Computed values

(101)-oriented alpha-cristobalite SiO2 with a silanol number of 4.9 OH/nm2 (all single silanols), reaction O-ZrI3* + H2O → O-ZrI2(OH)* + HI (co-reactant's ligand exchange; following O-H* + ZrI4 → O-ZrI3* + HI; the grafted Zr is bonded to one O and one OH of the surface), 1.63 nm² cell
functional: transition-state theory on HSE06-D3(BJ)//r2SCAN+rVV10
remark: r2SCAN+rVV10 missed its lab check on barriers
log_10 r for barrier crossing from the gas phase (r in s⁻¹ per unoccupied site, p = 1 Torr, T = 300 °C): 1.6
log_10 r for barrier crossing from the gas phase (r in s⁻¹ per unoccupied site, p = 1 Torr, T = 400 °C): 1.7
base-10 log of the elementary-step rate constant, in s⁻¹, from the adsorbed initial state at 100 °C: -1.6
base-10 log of the elementary-step rate constant, in s⁻¹, from the adsorbed initial state at 200 °C: 1.4
base-10 log of the elementary-step rate constant, in s⁻¹, from the adsorbed initial state at 300 °C: 3.3
base-10 log of the elementary-step rate constant, in s⁻¹, from the adsorbed initial state at 400 °C: 4.7